According to r2SCAN, Au₄B₄TeSSe₆ in #1 has a computed minimum vertical band gap of 1.086 eV.
According to WC, CaCdPH in #186 has a computed minimum vertical band gap of 1.541 eV.
According to PBEsol, pyrite-type SiN₂ (+1.2% (001) biaxial strain) has a computed minimum vertical band gap of 5.524 eV.
According to HSEsol, CaZn2O3 in Immm has a computed minimum vertical band gap of 3.697 eV, an orientationally averaged effective hole mass (harmonic average) of 1.054 m_0, a G_Hill of 59.85 GPa, a Young's modulus E in the Hill approximation of 157.9 GPa, a polycrystalline Poisson's ratio ν (Hill average) of 0.320 and a longitudinal sound speed in the polycrystalline material of 6.463 km/s.
At the HSE06 level, RbSc5Te4Se4 in Cm (+3.6% biaxial strain in the (001) plane) shows a computed minimum vertical band gap of 1.691 eV.
At the r2SCAN-L level, Sr3Al3Ge2TaO14 in P321 (on the lattice of Sr3Ga3Ge2TaO14) shows a computed minimum vertical band gap of 4.288 eV.
According to HSE06@PBE, cooperite (PtS) has a computed minimum vertical band gap of 1.572 eV. Experiment gives it an optical gap of 0.8 eV (tetragonal, B17, polycrystal).
According to PBEsol, CaPbSn2O6 in Fm-3m has a computed minimum vertical band gap of 1.659 eV.
According to PBEsol0, ZrPt₂Se₆ in #12 (-2.4% (001) biaxial strain) has a computed minimum vertical band gap of 1.776 eV.
At the HSEsol level, SrCa₃Po₄ in #221 (+0.5% (110) biaxial strain) shows a computed minimum vertical band gap of 2.084 eV and a median optical transition energy E_med of 5.034 eV.
At the HSE06+D3(BJ) level, C₆H₂₀Cl₂N₂O₁₀ in #15 (6 GPa) shows a computed minimum vertical band gap of 8.243 eV.
According to LDA, LiSbO₂ in #11 has a computed minimum vertical band gap of 3.251 eV.